First-principles data

- rhombohedral Li4Sn (#166): r²SCAN+rVV10 formation energy -0.4 eV per atom
- cubic MoBe2 (#227): r2SCAN formation energy -0.3 eV per atom
- monoclinic K15N16O16ClF32 (#8): r²SCANh formation energy -1.4 eV per atom
- tetragonal Be2SnGeP4 (#82): r2SCAN formation energy -0.3 eV per atom
- monoclinic V4Au2C3 (#12): r2SCAN formation energy -0.5 eV per atom
- tetragonal GaAl (#129): revTPSS formation energy 0.0 eV per atom
- monoclinic Ba4Sb2Te (#9): r²SCAN+rVV10 formation energy -1.6 eV per atom
- monoclinic AcFe3 (#11): r2SCAN formation energy 0.3 eV per atom
- monoclinic Mo2Pt (#12): r2SCAN formation energy -0.1 eV per atom
- Ca2ZrTe4 (Pbam): r²SCAN+rVV10 formation energy -1.5 eV per atom
- orthorhombic thorium ditelluride (#62): r²SCAN+rVV10 formation energy -1.4 eV per atom
- tetragonal TiSiSe (#129): PBEsol formation energy -1.0 eV per atom
- Mn2InN (R-3m): r2SCAN formation energy -0.4 eV per atom
- tetragonal Cu16Zn8ThGe7S32 (#111): B3LYP formation energy -0.7 eV per atom
- monoclinic Y2MgSiO6 (#14): r2SCAN formation energy -3.5 eV per atom
- Ca5V3O13 (P-6): r²SCAN+rVV10 formation energy -3.1 eV per atom